Q: What does HSE06 on r2SCAN geometries give for an O atom (bonded to 4 In; 2.99 Å from the defect) at an O vacancy holding one H (charge +1; as H on metal; the missing O was bonded to 3 In; nearest metals In at 2.0 Å, In at 2.1 Å, In at 2.5 Å, Ga at 3.2 Å and In at 3.5 Å) in a-In-Ga-O (cation ratio In:Ga = 1:1) (remark: such values missed their lab check; a learned potential made the glass)?
A: The nuclear quadrupole coupling constant C_Q of ¹⁷O is 1.69 MHz.

Task: estimate the r²SCAN result for an O atom (neighbours Ga at 1.89 Å (which has 4 O), Zn at 2.00 Å (2 O), Zn at 2.13 Å (4 O), In at 2.21 Å (5 O); 2.5 Å from the defect) at an O vacancy (charge 0; the missing O was bonded to 2 In and 1 Zn; nearest metals Zn at 1.6 Å, In at 1.9 Å, In at 2.5 Å, Ga at 3.0 Å and Ga at 3.5 Å) in amorphous InGaZnO4 of low density (4.75 g/cm³) (remark: such values missed their lab check; a learned potential made the glass).
Answer: nuclear quadrupole coupling constant C_Q of ¹⁷O -3.09 MHz and electric-field-gradient (EFG) asymmetry η 0.34

Q: What does r²SCAN give for an O atom (bonded to 1 In and 2 Ga; 2.71 Å from the defect) at an O vacancy (charge 0; the missing O was bonded to 2 In and 2 Ga; nearest metals Ga at 1.5 Å, In at 1.9 Å, In at 2.3 Å, Ga at 2.5 Å and Ga at 3.4 Å) in a-In-Ga-O (cation ratio In:Ga = 1:2) (remark: such values missed their lab check; a learned potential made the glass)?
A: The nuclear quadrupole coupling constant C_Q of ¹⁷O is 5.85 MHz and the electric-field-gradient (EFG) asymmetry η is 0.69.

Task: estimate the r²SCAN result for an O atom (bonded to 1 In and 2 Zn; 3.93 Å from the defect) at an O vacancy holding two H (charge 0; as two H on metals; the missing O was bonded to 4 In; nearest metals In at 1.9 Å, In at 2.2 Å, In at 2.4 Å, In at 2.4 Å and Ga at 3.4 Å) in amorphous In-Ga-Zn oxide (In:Ga:Zn = 3:1:2) (remark: such values missed their lab check; a learned potential made the glass).
Answer: nuclear quadrupole coupling constant C_Q of ¹⁷O 4.23 MHz and electric-field-gradient (EFG) asymmetry η 0.60

Q: What does r²SCAN give for an O atom (bonded to 1 In and 2 Ga at 1.85 to 2.20 Å) in a-In–Ga–Zn–O with cation ratio In:Ga:Zn = 3:2:1 (melt-quench model no. 2, without defects) (remark: such values missed their lab check; a learned potential made the glass)?
A: The nuclear quadrupole coupling constant C_Q of ¹⁷O is 6.05 MHz and the electric-field-gradient (EFG) asymmetry η is 0.26.

Task: estimate the LAK on r2SCAN geometries result for an O atom (bonded to 3 In and 1 Ga; 2.88 Å from the defect) at interstitial H (charge -1; as H on metal; nearest metals In at 1.8 Å, Ga at 1.8 Å, In at 3.1 Å, Ga at 3.1 Å and In at 3.4 Å) in a-In–Ga–Zn–O with cation ratio In:Ga:Zn = 3:1:1 (remark: such values missed their lab check; a learned potential made the glass; usually not the lowest form at this charge).
Answer: nuclear quadrupole coupling constant C_Q of ¹⁷O -1.97 MHz

Task: estimate the LAK on r2SCAN geometries result for an O atom (bonded to 2 Ga and 1 Zn at 1.82 to 1.99 Å) in a-In–Ga–Zn–O with cation ratio In:Ga:Zn = 2:2:1 (melt-quench model no. 2, without defects) (remark: such values missed their lab check; a learned potential made the glass).
Answer: nuclear quadrupole coupling constant C_Q of ¹⁷O 4.87 MHz

Q: What does HSE06 on r2SCAN geometries give for an O atom (bonded to 1 Ga and 3 Zn at 1.90 to 2.04 Å) in amorphous In-Ga-Zn oxide (In:Ga:Zn = 1:1:2) (defect-free, quenched sample 4) (remark: such values missed their lab check; a learned potential made the glass)?
A: The nuclear quadrupole coupling constant C_Q of ¹⁷O is -3.30 MHz.

Task: estimate the HSE06 on r2SCAN geometries result for an O atom (bonded to 2 In and 2 Ga at 1.95 to 2.27 Å) in a-In-Ga-O (cation ratio In:Ga = 1:5) (melt-quench model no. 1, without defects) (remark: such values missed their lab check; a learned potential made the glass).
Answer: nuclear quadrupole coupling constant C_Q of ¹⁷O 3.42 MHz

Q: What does HSE06 on r2SCAN geometries give for an O atom (bonded to 1 In and 3 Zn at 1.92 to 2.07 Å) in a-In–Ga–Zn–O with cation ratio In:Ga:Zn = 2:1:2 (melt-quench model no. 1, without defects) (remark: such values missed their lab check; a learned potential made the glass; the sign means little, as η is near 1)?
A: The nuclear quadrupole coupling constant C_Q of ¹⁷O is -1.64 MHz.

Task: estimate the HSE06 on r2SCAN geometries result for an O atom (bonded to 2 In and 2 Zn; to 2 In and 1 Zn without the defect; 2.41 Å from the defect) at interstitial H (charge -1; as a hydroxyl; nearest metals Zn at 2.5 Å, In at 2.5 Å, Zn at 2.6 Å, Zn at 2.6 Å and In at 2.7 Å) in a-In–Ga–Zn–O with cation ratio In:Ga:Zn = 1:1:4 (remark: such values missed their lab check; a learned potential made the glass; it may ionize in a larger cell; metals trap two of the electrons, and in HSE06 such forms are almost never as stable as charge +1; includes a lasting rearrangement of the glass; the sign means little, as η is near 1).
Answer: nuclear quadrupole coupling constant C_Q of ¹⁷O -1.86 MHz

Task: estimate the r2SCAN with semicore states result for an O atom (bonded to 2 In and 1 Ga at 1.85 to 2.09 Å) in a-In–Ga–Zn–O with cation ratio In:Ga:Zn = 4:1:1 (melt-quench model no. 4, without defects) (remark: such values missed their lab check; a learned potential made the glass).
Answer: nuclear quadrupole coupling constant C_Q of ¹⁷O 5.93 MHz